{"compound": "Co(CO)3(NO) adsorbed on silicon (100)-(2×1) with one OH and one H on every dimer, the OH groups lined up on the same side of the row", "system": "coverage 0.85 per nm², reacted: CoC3HNO4 (with H from the surface, on Si)", "method": "HSE06-D3//r2SCAN+rVV10", "remark": "not checked against measurements; other products may be lower", "ΔE_ads, reactive, from the gas phase (exothermic < 0) [eV]": -2.18}
{"compound": "Si(nPr)Cl3 adsorbed on dried amorphous SiO2, with strained, exposed Si and 1.4 free OH per nm²", "system": "coverage 0.69 per nm², reacted: split into SiC3H7Cl2 (on O) and Cl (on Si), 1 Si-Cl bond opened", "method": "RPBE-D3//r2SCAN+rVV10", "remark": "the same calculation in r2SCAN+rVV10 missed its lab check; one small patch, and a learned potential made the glass; the surface is metastable, as it has a lower form; other products may be lower", "ΔE_ads, reactive, from the gas phase (exothermic < 0) [eV]": -2.96}